Computed values

Calculations on ZnGeSb (space group P-3m1) with rev-vdW-DF2 (remark: doubtful: it includes the strain energy of another functional's geometry) yield an E_f of 0.09 eV/atom.

With DFT (PBEsol), we obtain for Al2MnOs3 (space group Cmmm) (at 8 GPa) a mean density of states in a window of roughly ±0.2 eV centred on EF of 0.610 states/eV per atom, a spin polarization near the Fermi level of 20.25 % and a largest local spin magnetic moment μ_spin of 2.375 Bohr magnetons.

With PET-OMat-S (machine-learned potential), we obtain for IrNi2Si4V2 (space group P3m1) a C44 of 67.08 GPa, a Poisson's ratio (Voigt–Reuss–Hill average) of 0.375, a polycrystalline longitudinal sound velocity of 5.740 km/s, a polycrystalline transverse sound velocity of 2.570 km/s and a Debye temperature (elastic) of 354.7 K.

Calculations on CaOSnSr2 (space group P4/mmm) with MACE-MPA-0+D3(BJ) (machine-learned potential) yield a C44 of 52.82 GPa, a Poisson's ratio (Voigt–Reuss–Hill average) of 0.195, a polycrystalline longitudinal sound velocity of 4.892 km/s, a polycrystalline transverse sound velocity of 3.013 km/s and a Debye temperature (elastic) of 338.3 K.

Calculations on CoFeNi5 (space group Imm2) with SevenNet-0 (machine-learned potential) (remark: without LO-TO splitting) yield a maximum zone-center phonon frequency (no LO-TO splitting) of 276 cm⁻¹.

Calculations on C3Ti2Zr (space group Immm) with r2SCAN meta-GGA yield a V/N of 11.2 Å³ per atom.

With r2SCAN+rVV10, we obtain for O8TiW2 (space group P-3m1) an electron effective mass of 0.88 m_e.

Calculations on CoFeInTi (space group F-43m) with r2SCAN meta-GGA yield a C44 of 110.2 GPa, a Poisson's ratio (Voigt–Reuss–Hill average) of 0.263, a polycrystalline longitudinal sound velocity of 6.205 km/s, a polycrystalline transverse sound velocity of 3.518 km/s and a Debye temperature (elastic) of 488.2 K.

With mTASK, we obtain for Hg2MgS3 (space group Cc) a calculated energy gap of 1.96 eV.

Calculations on CoFeTaTi (space group F-43m) (-2% biaxial strain in the (001) plane) with mBEEF yield a mean density of states in a window of roughly ±0.2 eV centred on EF of 0.627 states/eV per atom, an average Fermi velocity of 3.486 10⁵ m/s, a spin polarization near the Fermi level of 54.53 %, a largest local spin magnetic moment μ_spin of 1.371 Bohr magnetons, an E_strain of 12.53 meV atom⁻¹ and a mean in-plane normal stress in the tension-positive convention of -6.808 GPa.

Calculations on defect chalcopyrite Ga2HgSe4 (+1% uniaxial strain along [001]) with r2SCAN meta-GGA yield a harmonic mean of the directional hole effective masses of 0.294 m_e, an E_strain of 0.241 meV atom⁻¹ and a uniaxial stress (+ tensile, − compressive) of 0.296 GPa.

With SevenNet-l3i5 (machine-learned potential), we obtain for Be2CuGaTe4 (space group I-42m) a lowest optical-branch frequency at the BZ center (negative for an imaginary mode) of 65.05 cm⁻¹.